DFT results

- Cr3GaMn2S8 in R-3m: r2SCAN shifted to the HSE06 gap refractive index at 589 nm (across c) 3.09, refractive index at 589 nm (along c) 3.10
- trinickel tetrasulfide in C2/m: r2SCAN states at the Fermi level 0.49 per eV per atom
- Mg2AgSn in P4/mmm: r2SCAN nearest neighbours (Mg–Ag) 2.86 Å, nearest neighbours (Mg–Sn) 3.19 Å
- Hf2ZnNa2Se6 in C2/m: r2SCAN+rVV10 hole mass (along b) 0.50 m_e, hole mass (along a) 0.50 m_e, hole mass (normal to the ab plane) 9.2 m_e
- Al4ZrCa in F-43m: r2SCAN unscreened plasma energy of free electrons 3.28 eV, lowest plasmon 14.78 eV, sunlight absorbed by an opaque piece 45 %, daylight through a 10 nm film 13 %, mean interband ε2 from 800 to 2500 nm 26
- MgCaB14 in Imma: r2SCAN field gradient Vzz (Ca) 4.00 ×10²¹ V/m², field gradient's asymmetry (Ca) 0.66, quadrupole coupling size (Ca) 3.95 MHz, highest NQR line (Ca) 0.807 MHz, field gradient Vzz (Mg) -3.45 ×10²¹ V/m², field gradient's asymmetry (Mg) 0.92
- Cr7Mn in R-3m: r2SCAN electrons per atom (filled shells, Cr 3d) 5.0, band centre from the Fermi level (filled shells, Cr 3d) -2.77 eV, electrons per atom (filled shells, Mn 3d) 5.6, band centre from the Fermi level (filled shells, Mn 3d) -3.55 eV
- Zn2K3F9 in P-3m1: r2SCAN width of hyperbolic range 0.00 eV, mean interband ε2 from 800 to 2500 nm 4.8
- In5Ag2Ba in Immm: r2SCAN plasma frequency 4.81 eV, rms Fermi velocity 8.40 ×10⁵ m/s, resistivity times mean free path 18.6 ×10⁻¹⁶ Ω m², lowest plasma frequency 4.24 eV, highest plasma frequency 5.40 eV, resistivity times mean free path along best axis 14.8 ×10⁻¹⁶ Ω m²
- Y3Co2Sn4 in C2/m: r2SCAN largest spin moment within a sphere 1.53 μB
- MgPt4P6 in C2/c: HSE06 theoretical band gap with spin-orbit coupling 0.00 eV
- BaAuBi in P63/mmc: r2SCAN+rVV10 bulk over shear modulus 1.80, longitudinal sound speed 2.95 km/s, transverse sound speed 1.67 km/s, mean sound speed 1.86 km/s, Debye temperature 174 K, minimum lattice thermal conductivity 0.35 W/(m K)
- C16H15NOS in Cc: r2SCAN+rVV10 electron density of states mass 7.2 m_e, effective density of conduction states at 300 K 4.9e+20 per cm³, distance to the next conduction band 0.07 eV, hole mass 11 m_e, hole density of states mass 10 m_e, effective density of valence states at 300 K 8.1e+20 per cm³
- CoMgSc4 in F-43m: r2SCAN electrons outside the atoms per formula unit 0.52
- ErAuAl in Pnma: r2SCAN (remark: metallic, and in good metals electrons carry most of the heat) bulk over shear modulus 2.10, longitudinal sound speed 4.04 km/s, transverse sound speed 2.18 km/s, mean sound speed 2.44 km/s, Debye temperature 266 K, minimum lattice thermal conductivity 0.63 W/(m K)
- Ag2Zr2GeSiAs2 in P-4m2: r2SCAN states at the Fermi level per eV per atom of its element (As 4p) 0.11